Calculations on the reaction N-H* + SiH3Cl → N-SiH3* + HCl on amorphous Si2N2O with 1.7 NH2, 3.4 OH and 3.4 NH per nm² (1.18 nm² cell) with r2SCAN+rVV10 (remark: its edge-sharing tetrahedra may be unusually reactive; one patch of a glass that a learned potential made; the slab has a lower form) yield a length of the new Si-N bond in the product of 1.72 Å.

With r2SCAN meta-GGA, we obtain for a Ga atom (bonded to 6 O; 2.82 Å from the defect) at interstitial H (charge +1; as a hydroxyl; nearest metals Ga at 2.3 Å, Ga at 2.4 Å, Ga at 2.5 Å, Ga at 2.8 Å and Ga at 3.4 Å) in amorphous In-Ga oxide (In:Ga = 1:5) (remark: such values missed their lab check; a learned potential made the glass; includes a lasting rearrangement of the glass) a quadrupole coupling C_Q of ⁷¹Ga of 14.9 MHz and a field-gradient asymmetry η of 0.04.

With scalar-relativistic r2SCAN, we obtain for a two-atom system of uncharged He and Sb in free space (lowest state found, E_int/Vnn, with Vnn the nuclear repulsion energy) (remark: not checked against measurements) a screening function (0.35 Å apart) of 0.147, a screening function (0.4 Å apart) of 0.119, a screening function (0.45 Å apart) of 0.0981, a screening function (0.5 Å apart) of 0.0821, a screening function (0.6 Å apart) of 0.0595 and a screening function (0.7 Å apart) of 0.0437.

Calculations on the reaction AsH3(g) + CH3* → AsH2* + CH4(g) (exchange with a surface group; the molecule's H atom bonds to the surface group's C atom, and the rest of the molecule stays on the surface) at a surface Ga atom on otherwise clean GaAs(110) surface (H bonded to a neighbouring As, A = 1.35 nm² per cell) with rev-vdW-DF2//r2SCAN+rVV10 (remark: not checked against measurements) yield an adsorption energy before reaction (negative if bound) of -0.56 eV, a reaction energy (from the separated reactants to the separated products) of -0.61 eV, a reaction energy (from the separated reactants to the adsorbed products, before desorption) of -0.76 eV and a desorption energy of the gaseous product of 0.15 eV.

Calculations on an extra O atom in amorphous WSi2 (mean over cells, without zero-point energy) with RPBE on rescaled r2SCAN geometries (remark: not checked against measurements; for H in metallic glasses such barriers are mostly above the measured ones; a learned potential made the glass) yield an activation energy of permeation (per atom, from triplet O2 gas) of -0.15 eV.

With r2SCAN+rVV10//rev-vdW-DF2, we obtain for RuCl(CO)* → Ru(CO)* + Cl* on Ru(0001) (remark: this method puts whole depositions too far uphill) a reaction energy (each species adsorbed separately) of 0.11 eV.

With r2SCAN+rVV10, we obtain for WSe2 [P63/mmc] (2H polytype, in tension along [0001], other stresses relaxed) a true tensile stress (at 1% tensile strain) of 0.43 GPa, a true tensile stress (at 2.5% tensile strain) of 0.90 GPa, a true tensile stress (at 5% tensile strain) of 1.36 GPa, a true tensile stress (at 7.5% tensile strain) of 1.62 GPa, a true tensile stress (at 8.8% tensile strain) of 1.71 GPa and a true tensile stress (at 9.4% tensile strain) of 1.70 GPa.

Calculations on cyclo[CCCH2CH2CH(O)CH] adsorbed on W(110) with rev-vdW-DF2 yield a net Bader charge on the adsorbate of -1.95 e, a work function change on adsorption (one adsorbate per 1.14 nm²) of -0.73 eV and a highest harmonic wavenumber of the adsorbate of 3040 cm-1.

Calculations on a free-standing 0.48 nm diameter [0001] nanowire of MoP [P-6m2] (4 atoms per repeat, as Mo2P2, 300 K, current along the wire) with PBEsol + non-self-consistent spin-orbit coupling on rescaled r2SCAN geometries (remark: not checked against measurements; partly reconstructed from the ideal cut) yield a ballistic conductance (Fermi level shifted by -0.2 eV) of 1.82 G₀, a ballistic conductance (Fermi level shifted by -0.1 eV) of 0.122 G₀, a ballistic conductance (Fermi level shifted by +0.1 eV) of 0.0569 G₀ and a ballistic conductance (Fermi level shifted by +0.2 eV) of 0.960 G₀.

Calculations on an O atom (bonded to 1 In and 3 Zn at 2.04 to 2.12 Å) in a-InGaZnO (In:Ga:Zn = 5:1:3) (quenched structure 3, no defects) with LAK on r2SCAN geometries (remark: such values missed their lab check; a learned potential made the glass) yield a quadrupole coupling C_Q of ¹⁷O of 2.07 MHz.

With r2SCAN on HSE06 geometries, we obtain for the Mg_Sn defect in rutile tin dioxide (charge -1, spin 1/2, about Cs symmetry, nucleus: Mg with 6 O at 2.02 to 2.20 Å, part of the defect, 2.2 Å from the atom with the most spin) (remark: the isotropic part lacks core polarization) an isotropic ²⁵Mg hyperfine coupling a of 1.59 MHz and an axial ²⁵Mg hyperfine coupling b (A∥ = a + 2b) of -0.16 MHz.

With binary-encounter-Bethe (BEB) theory on Hartree-Fock orbitals with an ωB97M-V threshold, we obtain for gaseous Ti(SMe)4 (name: tetrakis(methanethiolato)titanium) (remark: not checked against measurements; Hartree-Fock's electronic state may differ from DFT's) a peak total electron-impact ionization cross section of 29.2 Å² and an electron energy at the peak of the ionization cross section of 68 eV.

With ωB97M-V//ωB97X-D3(BJ), we obtain for the gas-phase dissociation SiH(NEt2)2⁻ → SiH(NEt2)⁻ + NEt2 (remark: not checked against measurements) a dissociation energy at 0 K of 3.22 eV.

Calculations on the silicon monovacancy on the mixed scandium–silicon termination of CrB-type ScSi(001) (ideal truncation of the bulk crystal) with PBEsol + transition-state theory with r2SCAN vibrations (remark: the same calculation in r2SCAN missed its lab check on pure metals' adatoms) yield a log10 of the defect's own diffusion coefficient in cm²/s at 300 °C (across [100]) of -19.3, a log10 of the surface mass-transport diffusivity δD in cm³/s at 100 °C (across [100], stoichiometric crystal) of -48.1, a log10 of the surface mass-transport diffusivity δD in cm³/s at 300 °C (across [100], stoichiometric crystal) of -34.6 and a log10 of the surface mass-transport diffusivity δD in cm³/s at 400 °C (across [100], stoichiometric crystal) of -30.8.

With binary-encounter-Bethe (BEB) theory on Hartree-Fock orbitals with an ωB97M-V threshold, we obtain for gaseous MoF2(OH) (name: difluoro(hydroxo)molybdenum) (remark: not checked against measurements; Hartree-Fock's electronic state may differ from DFT's) a peak total electron-impact ionization cross section of 7.67 Å² and an electron energy at the peak of the ionization cross section of 104 eV.

Calculations on O4 Pd2 Y1 [No. 88] (r2SCAN lattice parameters and atomic positions) with HSE06 + Boltzmann transport with a constant relaxation time (remark: the same calculation in r2SCAN missed its lab check on Hall coefficients for a constant mean free path; the mean Hall coefficient's sign depends on the scattering that is assumed; so anisotropic that a polycrystal's value can lie far from the mean; numerically unsure, as it hardly conducts in one direction) yield an ordinary weak-field Hall coefficient at 295 K (negative if electron-like) (field along a) of -3.38 ×10⁻¹⁰ m³/C, an ordinary weak-field Hall coefficient at 295 K (negative if electron-like) (field along c) of 0.638 ×10⁻¹⁰ m³/C and an ordinary weak-field Hall coefficient at 295 K (negative if electron-like) (averaged over directions) of -2.04 ×10⁻¹⁰ m³/C.

Calculations on the Ca_In defect in cubic indium arsenide [No. 216] (charge state -1) with HSE06 hybrid DFT yield a distance from Ca to As (the 4 nearest As) of 2.79 Å and a stretching force constant between Ca and As (the 4 nearest As) of 4.7 eV/Å².

With PBE0-D3(BJ)//ωB97X-D3(BJ), we obtain for dissociative electron ionisation of an isolated TaCl4(NSi2H6) molecule into TaCl4⁺, neutral NSi2H6 and 2 outgoing electrons (remark: not checked against measurements) a thermochemical threshold energy at 0 K of 10.97 eV.

Calculations on a single Ru adatom on the Cu(100) surface alloy with 25 at.% Mg in the outermost layer with DFT (PBEsol) (remark: not checked against measurements; the adatom is metastable, as it's lower once it enters or rearranges the surface; the added element's arrangement is assumed) yield a hopping diffusion barrier in the easiest direction of 0.931 eV and a barrier for exchange with a surface atom of 0.111 eV.

Calculations on gaseous CdH2⁺ (doublet, cation of: cadmium dihydride) with ωB97X-D3(BJ) yield a Cd-H distance (center to ligand) of 1.763 Å and a H-Cd-H angle of 127 degrees.

With r2SCAN+rVV10, we obtain for monoclinic (P21/c) ZrO2 with Si on 6.25% of the cation sites (clamped to the polar phase's (111) plane at +1% biaxial strain, in its own lowest orientation, one quasi-random Zr30Si2O64 cell) (remark: the monoclinic phase is strongly distorted) a volume per cation site of 35.92 Å³ and a mean in-plane stress (positive if tensile) of 5.7 GPa.

With LAK on r2SCAN geometries, we obtain for a Ga atom (bonded to 4 O; to 5 O without the defect; 2.46 Å from the defect) at an O vacancy holding two H (charge +2; as one H on metal and a hydroxyl; the missing O was bonded to 1 In and 2 Ga; nearest metals Ga at 2.0 Å, In at 2.0 Å, Ga at 2.5 Å, Zn at 3.5 Å and Ga at 3.5 Å) in a-InGaZnO (In:Ga:Zn = 2:3:1) (remark: such values missed their lab check; a learned potential made the glass) a quadrupole coupling C_Q of ⁷¹Ga of 12.0 MHz.

With rev-vdW-DF2, we obtain for cyclo[CH(SiI2)CHCHCHCH] adsorbed on Si-terminated C54-TiSi2(111) (remark: this method missed its lab check) a formation energy (against HI(g), SiH4(g), CH4(g) and H2(g)) of 3.12 eV.

Calculations on one Pt atom on a substrate-free GaSe single layer with an isolated Se vacancy in the uppermost Se plane (landing site when arriving from above, periodic 63-atom sheet) with HSE06+rVV10 on r2SCAN+rVV10 geometries yield a highest filled level relative to the vacuum (on the atom's side) of -6.31 eV and a lowest empty level relative to the vacuum (on the atom's side) of -3.42 eV.

Calculations on a shorted capacitor of wurtzite AlN (0001) between N-ended WN(0001) electrodes (8 cation planes thick, NiAs-type WN strained to fit the film, abrupt single-domain model, planes counted from the interface that the polarization points away from) with r2SCAN+rVV10 (remark: not checked against measurements; an electrode reconstructed) yield an out-of-plane polar cation-anion offset in cation plane 1 of 0.44 Å, an out-of-plane polar cation-anion offset in cation plane 2 of 0.56 Å, an out-of-plane polar cation-anion offset in cation plane 3 of 0.59 Å, an out-of-plane polar cation-anion offset in cation plane 4 of 0.59 Å, an out-of-plane polar cation-anion offset in cation plane 5 of 0.59 Å and an out-of-plane polar cation-anion offset in cation plane 6 of 0.59 Å.

Calculations on the gas-phase dissociative ionization e⁻ + GeMe3(O2CH) → GeMe2(O2CH)⁺ + CH3 + 2 e⁻ with r2SCAN-D4//ωB97X-D3(BJ) (remark: not checked against measurements) yield a thermochemical threshold energy at 0 K of 9.33 eV.

Calculations on SiH(NMe2)3 adsorbed on a free monolayer of MoS2 (coverage 0.72 per nm², intact) with RPBE-D3//r2SCAN+rVV10 (remark: not checked against measurements) yield an adsorption energy (negative if bound) of -0.68 eV.

With HSE06 on r2SCAN+rVV10 geometries, we obtain for vacancy-compensated Be-substituted B1-Al0.67Sc0.33N (dopant cation fraction 12.5%, 4.17% of N sites empty) (stress-free, Al26Sc16Be6N46 SQS supercell, one configuration) (remark: the same calculation in r2SCAN+rVV10 missed its lab check) an energy relative to the wurtzite phase of 90.9 meV per formula unit.

With scalar-relativistic LDA, we obtain for an isolated pair of neutral Sb and Xe atoms (lowest electronic state found, spin-unrestricted) (remark: unlike r2SCAN's) a net number of unpaired spins (0.35 Å apart) of 1 and a net number of unpaired spins (2.8 Å apart) of 1.

Calculations on Sc-substituted polar orthorhombic Hf0.5Zr0.5O2 with Sc on 6.25% of cation sites and 1.56% of the O sites vacant to compensate it (uniform switching through the tetragonal structure, (111) film, ε_biax = -2%, one quasirandom Hf15Zr15Sc2O63 cell) with r2SCAN meta-GGA (remark: not checked against measurements) yield a switching barrier of 35.9 meV per formula unit, an energy of the reversed state relative to the start, with the dopants left in place of 4.4 meV per formula unit and a spontaneous polarization (half the charge switched along c) of 51.7 μC/cm².

With B2GP-PLYP-D3(BJ)//ωB97X-D3(BJ), we obtain for the gas-phase dissociation tBu → Me2C=CH2 + H (parent molecule: tert-butyl radical) (remark: not checked against measurements) a bond dissociation energy at 0 K of 1.48 eV.

With r2SCAN+rVV10//rev-vdW-DF2, we obtain for the reaction HBr* → Br* + H* on N-terminated ε-TaN(10-11) (remark: not checked against measurements) a reaction energy (each species adsorbed separately) of -2.93 eV.